Calculated properties

When La2AuZn [Fm-3m] is calculated with DFT-r2SCAN, the interband ε2 (3 eV) is 6.1 and the interband ε2 (5 eV) is 9.3.
When Sc3Co7Zn2 [R-3m] is calculated with DFT-r2SCAN, the density is 6.80 g/cm³.
We ran r2SCAN+rVV10 on Ba3LaSe4 [Cmmm] and found that its electrons per atom (filled shells, Ba 5p) is 6.0, its band centre from the Fermi level (filled shells, Ba 5p) is -14.35 eV, its electrons per atom (filled shells, La 5d) is 2.0, its electrons per atom (filled shells, La 4f) is 0.2, its band centre from the Fermi level (filled shells, La 4f) is -3.08 eV and its electrons per atom (filled shells, Se 4p) is 5.2.
When NaLiCd2Cl6 [R3] is calculated with r2SCAN shifted to the HSE06 gap, the onset of direct absorption at 1 per μm is 4.67 eV, the calculated onset above band gap is 0.19 eV, the onset of direct absorption at 10 per μm is 5.30 eV, the direct absorption at 589 nm is 0.00 per μm and the efficiency of an ideal solar cell 0.5 μm thick by direct absorption is 0.0 %.
When ScGa [Pm-3m] is calculated with DFT-r2SCAN, the electrons per atom (filled shells, Sc 3d) is 1.9, the band centre from the Fermi level (filled shells, Sc 3d) is -2.06 eV, the electrons per atom (filled shells, Ga 4s) is 1.2, the band centre from the Fermi level (filled shells, Ga 4s) is -6.85 eV, the electrons per atom (filled shells, Ga 4p) is 2.4 and the band centre from the Fermi level (filled shells, Ga 4p) is -2.81 eV.
We ran r2SCAN+rVV10 on BaPdSb [P63/mmc] and found that its colour CIELAB (L*) is 75, its colour CIELAB (a*) is -4, its colour CIELAB (b*) is 14 and its colour CIELAB (C*) is 15.
When Sc5Ti [Cmmm] is calculated with DFT-r2SCAN, the elastic constant (C44) is 43.9 GPa, the elastic constant (C55) is 41.4 GPa and the elastic constant (C66) is 46.5 GPa.
We ran DFT-r2SCAN on Ca3Au7Sn3 [P63/m] and found that its plasma frequency is 3.86 eV, its rms Fermi velocity is 5.59 ×10⁵ m/s, its resistivity times mean free path is 20.7 ×10⁻¹⁶ Ω m², its lowest plasma frequency is 3.31 eV, its highest plasma frequency is 4.11 eV and its resistivity times mean free path along best axis is 19.0 ×10⁻¹⁶ Ω m².